First-principles data

* DyAgTe₂ (P4̄2₁m, No. 113): r2SCAN+rVV10 (remark: 4f moments left out) total magnetic moment per atom 0.00 Bohr magnetons per atom
* C2H4B2O2 (C2/c): r2SCAN+rVV10 E_f -0.27 eV/atom
* Al₄SiO₈ (C2/m, No. 12): DFT (r2SCAN) r2SCAN electronic dielectric constant 2.91
* Gd3Pd2Tl3 (P-62m), (11-21) surface: DFT (r2SCAN) surface energy σ 0.94 J m-2
* Ag₃Hg₂In₃Te₈ (P4̄, No. 81): DFT (r2SCAN) total magnetic moment per atom 0.00 Bohr magnetons per atom
* orthorhombic CaVO₃ (Pnma, No. 62): DFT (r2SCAN) total magnetic moment per atom 0.20 Bohr magnetons per atom
* GeSiO4 (I-4): a learned potential, on slabs that it relaxed and DFT didn't mean surface energy γ of the equilibrium morphology (slabs relaxed by ML force field, not by DFT) 1.96 J m-2, relative area of the predominant {hkl} family on the equilibrium crystal shape (ECS), from MLIP-optimized slabs without DFT reoptimization 23 %, equilibrium crystal shape (ECS) flatness (slabs relaxed by ML potential, not DFT) 1, equilibrium crystal shape (ECS) elongation from MLFF-relaxed slabs without DFT relaxation 1.129, ECS sphericity from MLFF-relaxed slabs without DFT relaxation 0.97
* RbMo₃S₃ (P6₃/m, No. 176): DFT (PBEsol) ρ 5.09 g/cm3, energy relative to competing phases -35 meV/atom
* Nb₂₁S₈(100) (I4/m, No. 87): DFT (r2SCAN) work function 3.80 eV
* alpha-Fe: r2SCAN with the RPA's correction mean energy of a vacancy set including the random-phase approximation correction 2.10 eV
* Ag₂HgSiSeS₃ (Pc, No. 7): r2SCAN+rVV10 shear modulus μ 13 GPa, modulus of elasticity 36 GPa
* chalcopyrite ZnGeP2 (I-42d): HSE06+D3 E_f -0.26 eV/atom [experiment: formation enthalpy -96.7 kJ/mol]